Computed values

Formula & Symmetry & Method & Result \\
\hline
LiTlZnSe₂ & C2/m, No. 12 & r²SCAN & electric field gradient V_zz at Zn 1.87 ×10²¹ V/m²; asymmetry parameter of the electric field gradient at Zn 0.65; Zn quadrupolar coupling magnitude 5.52 MHz; maximum zinc nuclear quadrupole resonance (NQR) frequency 1.55 MHz \\
Au₂ZnGa & P4/mmm, No. 123 & r²SCAN & electric field gradient V_zz at Zn -0.03 ×10²¹ V/m²; electric field gradient V_zz at Ga -3.10 ×10²¹ V/m²; asymmetry parameter of the electric field gradient at Ga 0.00; Ga quadrupolar coupling magnitude 12.8 MHz; maximum gallium nuclear quadrupole resonance (NQR) frequency 6.42 MHz \\
Ti₂Pt₂Ag & P4/mbm, No. 127 & r²SCAN & electric field gradient V_zz at Ti 4.24 ×10²¹ V/m²; asymmetry parameter of the electric field gradient at Ti 0.85; Ti quadrupolar coupling magnitude 25.3 MHz; maximum titanium nuclear quadrupole resonance (NQR) frequency 5.01 MHz; electric field gradient V_zz at Ag 10.2 ×10²¹ V/m²; asymmetry parameter of the electric field gradient at Ag 0.00 \\
Na₂Pt₃Ga & R3̄m, No. 166 & r²SCAN & electric field gradient V_zz at Na -0.17 ×10²¹ V/m²; asymmetry parameter of the electric field gradient at Na 0.00; Na quadrupolar coupling magnitude 0.425 MHz; maximum sodium nuclear quadrupole resonance (NQR) frequency 0.212 MHz; electric field gradient V_zz at Ga -10.5 ×10²¹ V/m²; asymmetry parameter of the electric field gradient at Ga 0.00 \\
KPbYBr₆ & P3̄1c, No. 163 & r2SCAN+rVV10 & electric field gradient V_zz at K 0.23 ×10²¹ V/m²; asymmetry parameter of the electric field gradient at K 0.00; K quadrupolar coupling magnitude 0.332 MHz; maximum potassium nuclear quadrupole resonance (NQR) frequency 0.166 MHz; electric field gradient V_zz at Pb 3.32 ×10²¹ V/m²; asymmetry parameter of the electric field gradient at Pb 0.00 \\
Ba₃SrSn₄O₁₂ & Pmmm, No. 47 & r²SCAN & electric field gradient V_zz at Sr 0.97 ×10²¹ V/m²; asymmetry parameter of the electric field gradient at Sr 0.00; Sr quadrupolar coupling magnitude 7.16 MHz; maximum strontium nuclear quadrupole resonance (NQR) frequency 1.19 MHz \\
AlOF & Pmmn, No. 59 & r2SCAN+rVV10 & electric field gradient V_zz at Al -1.87 ×10²¹ V/m²; asymmetry parameter of the electric field gradient at Al 0.76; Al quadrupolar coupling magnitude 6.63 MHz; maximum aluminum nuclear quadrupole resonance (NQR) frequency 1.82 MHz; electric field gradient V_zz at O 2.22 ×10²¹ V/m²; asymmetry parameter of the electric field gradient at O 0.09 \\
Cs4HgP2S8 & P-1 & r2SCAN+rVV10 & electric field gradient V_zz at P 4.05 ×10²¹ V/m²; asymmetry parameter of the electric field gradient at P 0.12 \\
Rb₂RhTe₃O₁₂ & R3̄m, No. 166 & r²SCAN & electric field gradient V_zz at Rb 0.85 ×10²¹ V/m²; asymmetry parameter of the electric field gradient at Rb 0.19; Rb quadrupolar coupling magnitude 2.75 MHz; maximum rubidium nuclear quadrupole resonance (NQR) frequency 1.38 MHz; electric field gradient V_zz at Rh -16.1 ×10²¹ V/m²; asymmetry parameter of the electric field gradient at Rh 0.11 \\
CaLaRh₄ & F4̄3m, No. 216 & r²SCAN & electric field gradient V_zz at Ca 0.00 ×10²¹ V/m²; electric field gradient V_zz at La 0.00 ×10²¹ V/m²; electric field gradient V_zz at Rh -5.11 ×10²¹ V/m²; asymmetry parameter of the electric field gradient at Rh 0.00 \\
K₆Ti₂OS₆ & P2₁/c, No. 14 & r2SCAN+rVV10 & electric field gradient V_zz at O 0.64 ×10²¹ V/m²; asymmetry parameter of the electric field gradient at O 0.38; O quadrupolar coupling magnitude 0.399 MHz; maximum oxygen nuclear quadrupole resonance (NQR) frequency 0.116 MHz \\
V₂WB₆ & P6/mmm, No. 191 & r²SCAN & electric field gradient V_zz at V 1.33 ×10²¹ V/m²; asymmetry parameter of the electric field gradient at V 0.00; V quadrupolar coupling magnitude 1.67 MHz; maximum vanadium nuclear quadrupole resonance (NQR) frequency 0.357 MHz; electric field gradient V_zz at W 9.95 ×10²¹ V/m²; asymmetry parameter of the electric field gradient at W 0.00 \\
AgGa₂Sn₂ & P4/mbm, No. 127 & r²SCAN & electric field gradient V_zz at Sn 7.95 ×10²¹ V/m²; asymmetry parameter of the electric field gradient at Sn 0.06 \\
Ba2Pd3Sn4Bi & P-4m2 & r²SCAN & electric field gradient V_zz at Ba -5.01 ×10²¹ V/m²; asymmetry parameter of the electric field gradient at Ba 0.54; Ba quadrupolar coupling magnitude 28.6 MHz; maximum barium nuclear quadrupole resonance (NQR) frequency 15.0 MHz; electric field gradient V_zz at Bi -43.4 ×10²¹ V/m²; asymmetry parameter of the electric field gradient at Bi 0.00 \\
Tc(HF₂)F₄ & P1̄, No. 2 & r2SCAN+rVV10 & electric field gradient V_zz at Tc 0.96 ×10²¹ V/m²; asymmetry parameter of the electric field gradient at Tc 0.72; Tc quadrupolar coupling magnitude 2.99 MHz; maximum technetium nuclear quadrupole resonance (NQR) frequency 0.477 MHz; electric field gradient V_zz at H 0.98 ×10²¹ V/m²; asymmetry parameter of the electric field gradient at H 0.23 \\
Rb₂MnBrCl₅ & I4mm, No. 107 & r2SCAN+U+rVV10 & electric field gradient V_zz at Rb -0.45 ×10²¹ V/m²; asymmetry parameter of the electric field gradient at Rb 0.39; Rb quadrupolar coupling magnitude 1.45 MHz; maximum rubidium nuclear quadrupole resonance (NQR) frequency 0.742 MHz; electric field gradient V_zz at Mn 0.28 ×10²¹ V/m²; asymmetry parameter of the electric field gradient at Mn 0.00 \\
delta-CsPbI₃ & Pnma, No. 62 & r2SCAN+rVV10 & electric field gradient V_zz at Cs 2.71 ×10²¹ V/m²; asymmetry parameter of the electric field gradient at Cs 0.99; Cs quadrupolar coupling magnitude 0.225 MHz; maximum cesium nuclear quadrupole resonance (NQR) frequency 0.043 MHz; electric field gradient V_zz at Pb -8.97 ×10²¹ V/m²; asymmetry parameter of the electric field gradient at Pb 0.53 \\
Ba₂GaSn₂ & Amm2, No. 38 & r²SCAN & electric field gradient V_zz at Ga -4.68 ×10²¹ V/m²; asymmetry parameter of the electric field gradient at Ga 0.77; Ga quadrupolar coupling magnitude 19.4 MHz; maximum gallium nuclear quadrupole resonance (NQR) frequency 10.6 MHz \\
La₆Ag₅Sb & Immm, No. 71 & r²SCAN & electric field gradient V_zz at Sb -1.85 ×10²¹ V/m²; asymmetry parameter of the electric field gradient at Sb 0.11; Sb quadrupolar coupling magnitude 24.4 MHz; maximum antimony nuclear quadrupole resonance (NQR) frequency 7.29 MHz \\
Ag₂CrH₂F₈ & C2/m, No. 12 & r2SCAN+U & electric field gradient V_zz at Ag -9.51 ×10²¹ V/m²; asymmetry parameter of the electric field gradient at Ag 0.74; electric field gradient V_zz at Cr 3.22 ×10²¹ V/m²; asymmetry parameter of the electric field gradient at Cr 0.24; Cr quadrupolar coupling magnitude 11.7 MHz; maximum chromium nuclear quadrupole resonance (NQR) frequency 5.89 MHz \\
Cr₂TiO₅ & Cmcm, No. 63 & r2SCAN+U & electric field gradient V_zz at Cr 1.58 ×10²¹ V/m²; asymmetry parameter of the electric field gradient at Cr 0.77; Cr quadrupolar coupling magnitude 5.73 MHz; maximum chromium nuclear quadrupole resonance (NQR) frequency 3.14 MHz; electric field gradient V_zz at Ti 3.15 ×10²¹ V/m²; asymmetry parameter of the electric field gradient at Ti 0.59 \\
BaPtBi₂ & Cmmm, No. 65 & r2SCAN+rVV10 & electric field gradient V_zz at Ba -5.64 ×10²¹ V/m²; asymmetry parameter of the electric field gradient at Ba 0.33; Ba quadrupolar coupling magnitude 32.2 MHz; maximum barium nuclear quadrupole resonance (NQR) frequency 16.4 MHz; electric field gradient V_zz at Bi 50.1 ×10²¹ V/m²; asymmetry parameter of the electric field gradient at Bi 0.32 \\
Na4BeAlSi4O12Cl & I-4 & r²SCAN & electric field gradient V_zz at Na -0.60 ×10²¹ V/m²; asymmetry parameter of the electric field gradient at Na 0.31; Na quadrupolar coupling magnitude 1.52 MHz; maximum sodium nuclear quadrupole resonance (NQR) frequency 0.770 MHz; electric field gradient V_zz at Be -0.033 ×10²¹ V/m²; asymmetry parameter of the electric field gradient at Be 0.00 \\
Sc₂GeO₅ & C2/c, No. 15 & r²SCAN & electric field gradient V_zz at Ge 2.69 ×10²¹ V/m²; asymmetry parameter of the electric field gradient at Ge 0.87; Ge quadrupolar coupling magnitude 12.7 MHz; maximum germanium nuclear quadrupole resonance (NQR) frequency 1.99 MHz \\